PBEsol gives C54 TiSi2 [Fddd] (-1.5% uniaxial strain along [010]) an electron-phonon coupling constant λ of 0.263 and an electron mean free path λ (300 K) of 12.83 nm.
r2SCAN predicts that body-centered cubic rubidium (at a pressure of 3 GPa) has an electron-phonon coupling constant λ of 0.071 and an electron mean free path λ (300 K) of 47.81 nm.
PBEsol predicts that β1-trinickel silicide (ε_[110] = -1.6%, uniaxial) (remark: doubtful) has an electron-phonon coupling constant λ of 0.109 and an electron mean free path λ (300 K) of 10.44 nm.
PBEsol predicts that B1 yttrium antimonide has an electron-phonon coupling constant λ of 0.110 and an electron mean free path λ (300 K) of 28.97 nm.
PBEsol gives B2 CdCa an electron-phonon coupling constant λ of 0.329 and an electron mean free path λ (300 K) of 10.05 nm.
PBEsol predicts that AlNbC2 [P3m1] (remark: doubtful) has an electron-phonon coupling constant λ of 0.719.
PBEsol gives AuCu3-type YIn3 [Pm-3m] (-4.5% biaxial strain in the (001) plane) (remark: doubtful) an electron-phonon coupling constant λ of 0.416.
PBEsol predicts that B1 titanium monocarbide (at a pressure of 9 GPa) has an electron-phonon coupling constant λ of 0.186 and an electron mean free path λ (300 K) of 25.46 nm.